DFT results

In3O9ReSi2Sn3 (R3m) / r2SCANh (remark: without LO-TO splitting) / maximum zone-center phonon frequency (no LO-TO splitting): 882 1/cm
body-centered cubic Li / r2SCAN meta-GGA / magnetic moment: 0.00 μ_B/atom
C4GeSi3 (Pmn21) / HSE06 hybrid DFT / computed band gap: 3.22 eV
B2InY2 (P-6m2), (11-20) surface plane / r2SCAN meta-GGA / γ_surf: 1.15 J m-2
AsGe3Si2 (R-3m) / r2SCAN+D4 / formation energy per atom: 0.01 eV/atom
cubic Laves phase LaMg2 / isotropic Eliashberg theory in r2SCAN / r2SCAN-based critical temperature within the isotropic Migdal–Eliashberg formalism: 1.0 K; vs measured: superconducting temperature = 1.05 K (C15)
Au3NbTe4 (P2/m) / HSE06 hybrid DFT / computed band gap: 0.00 eV
Ba3IrO6 (C2/m) / HSE06 hybrid DFT / highest Γ-point phonon frequency without LO–TO splitting (HSE06): 748 1/cm / integrated molar absorption coefficient of the strongest IR line at the HSE06 level: 2281 km/mol per formula unit / volume-normalized sum of all IR mode intensities calculated with HSE06: 65.90 km/mol per Å³ / strongest IR line intensity normalized to the sum of all IR intensities, calculated with HSE06: 21 % / frequency ω of the mode with the highest IR intensity at the HSE06 level: 523 1/cm
Sr2Hg4Nb3O10 (Cmmm) / r2SCAN+rVV10 / mean atomic volume: 16.2 Å³ per atom
tetragonal Pt2Si, (213) surface plane / r2SCAN meta-GGA / vacuum work function: 5.17 eV; vs measured: Pt2Si (I4/mmm): work function = 5.6 eV (approximate mid-value of reported values)
periclase (MgO) / r2SCAN+rVV10 / max. AOFM for longitudinal acoustic waves: 0.54 10⁻¹⁵ s³/kg / maximum Brillouin figure of merit n⁷p²/(ρv): 2.6 10⁻⁹ m² s/kg / pressure coefficient of the mean refractive index: -1.39 10⁻³ per GPa / largest stress-optical coefficient: 2.64 per TPa
Nb8O7W6 (P4/mmm) / r2SCAN, with independent particles / imaginary refractive index k of the film at 365 nm: 2.41 / n (film, λ = 365 nm): 2.53
Cs3Bi2NbV2O12 (C2/c) / r2SCAN meta-GGA / mean atomic volume: 18.4 Å³ per atom
AgNO3 (Pbca) / HSE06+D3 / computed band gap: 3.86 eV
As2Hg3Se6 (I-43m) / r2SCAN+rVV10 / G: 9 GPa / elastic modulus (E): 24 GPa
AlAsSZn (R3m) / HSE06 hybrid DFT / magnetic moment: 0.00 μ_B/atom
BaO12SrTh2V4 (Pm) / r2SCAN+U / G: 79 GPa / elastic modulus (E): 205 GPa
B2O3 (Aea2) / r2SCAN meta-GGA / bulk modulus B: 231 GPa; vs measured: B2O3 (amorphous): bulk modulus = 12.1 GPa (293 K)
Br3In (P-3) / HSE06 hybrid DFT / computed band gap: 3.17 eV
Al2GeNa2Sb (P4mm) / vdW-DF3-opt2 / density: 3.42 g cm⁻³ / energy relative to the most stable decomposition products: 71 meV/atom / DOS at E_F: 0.27 per eV per atom
BiGaH2HfTi5 (P4/mmm), (001) surface plane / DFT (PBEsol) / γ_surf: 1.40 J m-2
Be2Pd (R-3m) / DFT (PBEsol) / density: 7.01 g cm⁻³ / energy relative to the most stable decomposition products: 45 meV/atom / DOS at E_F: 0.32 per eV per atom
Ni2Pt3 (C2/m) / r2SCAN meta-GGA / formation energy per atom: -0.09 eV/atom
Ca2HfO4 (Pbam), temperature: 300 / HSE06 hybrid DFT / largest principal value of the lattice thermal conductivity tensor at room temperature (HSE06, phonon BTE): 13.97 W/(m K) / isotopically pure mean κ_L at room temperature (HSE06, BTE): 8.69 W/(m K) / four-phonon scattering fraction for heat-carrying phonons at room temperature (BTE, HSE06): 5.9 % / phonon mean free path at which the normalized cumulative κ_L reaches 0.5 (BTE with HSE06, T = 300 K): 23.0 nm / phonon thermal conductivity along a at room temperature from the BTE with HSE06 force constants: 6.22 W/(m K) / HSE06 phonon thermal conductivity in the b direction at room temperature from Boltzmann transport theory: 5.68 W/(m K)